Simulation summary

| compound | symmetry | system | method | remark | result |
|---|---|---|---|---|---|
| In7AlAs3Sb5 | P3m1 | Sn dopant on an Al site, substitution level 1/4 | HSE06 hybrid DFT | doubtful | net spin moment of the cell 0.000 μB; largest spin moment on one atom 0.000 μB |
| CoCu7 | I4/mmm | neutral Cu vacancy (site 1 of 3), 32-atom supercell | r2SCAN meta-GGA | - | density of states within about 0.4 eV of the Fermi level 0.382 states/eV per atom; net spin moment of the cell 0.073 μB; largest spin moment on one atom 1.881 μB |
| ZrSHCl | R3m | two-dimensional (2D) nanosheet, 1-layer slab | HSE06+D3 | - | mean electron effective mass 2.01 electron masses |
| IrSnSe | P21/c | - | r2SCAN meta-GGA | - | volume 20.4 Å³ per atom |
| YZr5In6 (001) surface | Immm | slab thickness = 20.0 Å | optPBE-vdW | doubtful: it includes the strain energy of another functional's geometry | surface energy 1.32 J/m² |
| Zr2SeS | Pc | - | GFN1-xTB (tight binding) | doubtful: the gap is so narrow that the bands may be crossed or inverted | theoretical band gap 0.08 eV |
| Co4W2Si3Ge | Amm2 | - | r2SCAN+rVV10 | - | volume 12.3 Å³ per atom |
| PdAu2Sn2 (001) surface | C2/c | slab thickness = 13.1 Å | r2SCAN meta-GGA | - | mean distance to the nearest neighbour 2.733 Å; distance between the film's outermost nuclei 11.99 Å; shortest distance between two atoms 2.666 Å |
| Nb3HfO8 | Pmmm | - | SevenNet-0 (machine-learned potential) | - | formation energy -2.70 eV per atom |
| TaO2F | Imma | Hf dopant on a Ta site, substitution level 1/8 | MACE-MPA-0 (machine-learned potential) | - | substitution energy -0.53 eV |
| GaAl5P3As3 | Pm | neutral H interstitial defect, 24-atom supercell, referenced to the pure elements | r2SCAN+D3(BJ) | doubtful: it includes the strain energy of another functional's geometry | formation energy 1.82 eV |
| La2ZnN2 | I4/mmm | O dopant on a N site, substitution level 1/10 | HSE06 hybrid DFT | doubtful: the cells may differ in a second way, such as a distortion that only some of them made, so their differences needn't come from the stated change | density of states within about 0.4 eV of the Fermi level 0.209 states/eV per atom |
| MgY2GeO6 | R-3 | (11-20) surface, 10.8 Å film | HSE06 hybrid DFT | - | surface energy 1.13 J/m² |
| Ru2Co | P-3m1 | (0001) surface, 6.3 Å film | PBEsol+SOC | - | work function 5.36 eV |
| Cd2ZnS2Te (100) surface | Imm2 | slab thickness = 4.1 Å | GGA-PBEsol | - | ionization potential 5.49 eV |
| NiCu6 | P-1 | - | GFN1-xTB (tight binding) | - | volume 13.7 Å³ per atom |